La2YLuO6 in R3
functional: r2SCAN
crystallographic density D_x: 6.711 g/cm3
mean nearest-neighbour distance: 2.260 Å
a-axis length: 5.943 Å
lattice parameter c: 15.47 Å
mean bond length at the Lu site for 6-fold coordination: 2.256 Å
mean bond length at the Y site for 6-fold coordination: 2.296 Å

SnGeAs4Te8 in C2/m
functional: r2SCAN+rVV10
crystallographic density D_x: 6.291 g/cm3
mean nearest-neighbour distance: 2.893 Å
a-axis length: 27.03 Å
lattice parameter b: 4.131 Å
lattice parameter c: 7.180 Å
cell angle beta (conventional cell): 95.30 °

Cs4Ba2Cl4IBr3 in Amm2
functional: HSE06
crystallographic density D_x: 3.253 g/cm3
mean nearest-neighbour distance: 3.227 Å
a-axis length: 8.405 Å
lattice parameter b: 8.411 Å
lattice parameter c: 18.99 Å
mean bond length at the Ba site for 6-fold coordination: 3.060 Å

NaLa2TlSeS3 in Pm
functional: PBEsol
crystallographic density D_x: 5.124 g/cm3
mean nearest-neighbour distance: 2.926 Å
a-axis length: 7.357 Å
lattice parameter b: 4.257 Å
lattice parameter c: 7.418 Å
cell angle beta (conventional cell): 108.4 °

LaCoNiGa5 in Imm2
functional: r2SCAN
crystallographic density D_x: 7.469 g/cm3
mean nearest-neighbour distance: 2.438 Å
a-axis length: 4.015 Å
lattice parameter b: 6.861 Å
lattice parameter c: 9.768 Å
mean bond length at the Co site for 7-fold coordination: 2.417 Å

LiAlSiGeO6 in P2
functional: PBEsol
crystallographic density D_x: 2.741 g/cm3
mean nearest-neighbour distance: 1.704 Å
a-axis length: 5.330 Å
lattice parameter b: 5.617 Å
lattice parameter c: 5.374 Å
cell angle beta (conventional cell): 119.7 °

Rb2InBiBr4Cl2 in P1
functional: HSE06
crystallographic density D_x: 3.725 g/cm3
mean nearest-neighbour distance: 2.938 Å
a-axis length: 8.029 Å
lattice parameter b: 8.225 Å
lattice parameter c: 8.128 Å
mean shortest distance from Cl to any other atom: 2.725 Å

TaAlCoCu3 in R3m
functional: r2SCAN
crystallographic density D_x: 9.951 g/cm3
mean nearest-neighbour distance: 2.489 Å
a-axis length: 4.688 Å
lattice parameter c: 12.03 Å
mean bond length at the Co site for 6-fold coordination: 2.420 Å
mean bond length at the Cu site for 6-fold coordination: 2.369 Å

Mg5Pb3S4Se2Te2 in I4mm
functional: r2SCAN
crystallographic density D_x: 5.465 g/cm3
mean nearest-neighbour distance: 2.751 Å
a-axis length: 5.859 Å
lattice parameter c: 22.74 Å
mean bond length at the Pb site for 6-fold coordination: 2.918 Å
mean bond length at the Mg site for 6-fold coordination: 2.895 Å

Fe7Co2Al3 in Immm
functional: PBEsol
crystallographic density D_x: 7.244 g/cm3
mean nearest-neighbour distance: 2.437 Å
a-axis length: 3.992 Å
lattice parameter b: 5.652 Å
lattice parameter c: 11.98 Å
mean bond length at the Fe site for 8-fold coordination: 2.448 Å

Sc2Mn3Zn3Cd in Cm
functional: r2SCAN
crystallographic density D_x: 6.945 g/cm3
mean nearest-neighbour distance: 2.579 Å
a-axis length: 8.457 Å
lattice parameter b: 4.799 Å
lattice parameter c: 7.822 Å
cell angle beta (conventional cell): 122.0 °

Hf6Zn4InPb in I4/mmm
functional: PBEsol
crystallographic density D_x: 12.19 g/cm3
mean nearest-neighbour distance: 2.864 Å
a-axis length: 4.321 Å
lattice parameter c: 24.13 Å
mean bond length at the In site for 12-fold coordination: 3.146 Å
mean bond length at the Pb site for 12-fold coordination: 3.146 Å